Computed values

1. InGaTe2 (I4/mcm), (101) surface, 13.0 Å film: DFT-LDA (remark: doubtful: it includes the strain energy of another functional's geometry) surface energy per unit area 0.53 J/m^2
2. (1 0 0)-oriented Cu3Pd surface (I4/mmm), thickness t = 7.4 Å: r²SCAN+SOC (remark: doubtful: it includes the strain energy of another functional's geometry) surface energy per unit area 1.71 J/m^2
3. (11-20)-oriented Ti2HfC2 surface (R-3m), thickness t = 9.4 Å: SevenNet-l3i5 (machine-learned potential) surface energy per unit area 2.63 J/m^2
4. (0 1 0)-oriented ordered Hf0.5Zr1.5S3 surface (C2/m), thickness t = 16.0 Å: r2SCAN meta-GGA surface energy per unit area 0.74 J/m^2
5. AgBi2S3F (P21/m), (010) surface, 5.9 Å film: HSE06 hybrid DFT surface energy per unit area 0.30 J/m^2
6. Ca2LaZn2Ga2 (R-3m), (11-20) surface, 11.1 Å film: r2SCAN meta-GGA (remark: doubtful: the cells may differ in a second way, such as a distortion that only some of them made, so their differences needn't come from the stated change) surface energy per unit area 1.07 J/m^2
7. (1 1 0)-oriented ZnAgY4 surface (P4/mmm), thickness t = 12.5 Å: HSE06 hybrid DFT (remark: doubtful: it includes the strain energy of another functional's geometry) surface energy per unit area 0.99 J/m^2
8. (11-20)-oriented Sc2YN surface (R-3m), thickness t = 8.1 Å: r2SCAN meta-GGA surface energy per unit area 1.29 J/m^2
9. (10-10)-oriented NiMn3 surface (P63/mmc), thickness t = 8.5 Å: MEAM (force field) surface energy per unit area 1.51 J/m^2
10. (11-20)-oriented ordered Cd0.5Hg0.5S surface (P3m1), thickness t = 6.2 Å: PET-OMat-S (machine-learned potential) surface energy per unit area 0.24 J/m^2
11. Hf2VC3 (P-3m1), (10-10) surface, 5.5 Å film: DFT (PBEsol) surface energy per unit area 3.32 J/m^2
12. (1 1 0)-oriented CuPt4 surface (I4/m), thickness t = 4.3 Å: DFT (PBEsol) surface energy per unit area 2.53 J/m^2
13. (1 1 0)-oriented Ni4Pt5 surface (I4/mmm), thickness t = 5.7 Å: DFT (PBEsol) surface energy per unit area 2.23 J/m^2
14. (11-20)-oriented ZnAuMgBa surface (R3m), thickness t = 9.4 Å: HSE06 hybrid DFT (remark: doubtful: it includes the strain energy of another functional's geometry) surface energy per unit area 0.66 J/m^2
15. Ag2Al (C2/c), (100) surface, 3.5 Å film: BEEF-vdW (remark: doubtful: it includes the strain energy of another functional's geometry) surface energy per unit area 0.95 J/m^2
16. ZrTi6Sb6 (P6/mmm), (10-11) surface, 8.6 Å film: vdW-DF2 (remark: doubtful: it includes the strain energy of another functional's geometry) surface energy per unit area 0.71 J/m^2